Computed values

In2SnN (P63/mmc) by r²SCAN => DOS near E_F (about ±0.2 eV) 0.458 states/eV per atom
F5 Fe1 K2 (P4/mmm, No. 123) by GGA-PBEsol => magnetization M 0.0 μB/atom
Hg3 Mg2 Te5 (I-4m2, No. 119) by GGA-PBEsol => enthalpy of formation -0.4 eV atom⁻¹
C1 Mg2 N1 Ti4 (P-3m1, No. 164), under uniaxial strain of -2% in the [0001] direction by r²SCAN => DOS near E_F (about ±0.2 eV) 0.595 states/eV per atom, strain energy 4.088 meV/atom, longitudinal stress in uniaxial tension (+) or compression (−) -4.300 GPa
indium vanadate-III by HSE => elastic Debye temperature θ_D 437.6 K
Al1 Ca1 Ge1 (P-6m2, No. 187), in the BaAlGe lattice by LDA+SOC => DOS near E_F (about ±0.2 eV) 0.467 states/eV per atom, average band velocity magnitude at E_F 6.096 10⁵ m/s
Cd1 Hg1 Te6 Zn4 (P3m1, No. 156) by MACE-MPA-0+D3(BJ) (machine-learned potential) => atomic volume 31 Å³/atom
MnCoNi2B4 (Pm) by GGA-PBEsol (remark: doubtful: the run may have ended in a false, metastable or unconverged electronic or spin state) => spin polarization ratio near the Fermi energy -0.73 %, highest spin moment of any atom 0.344 μ_B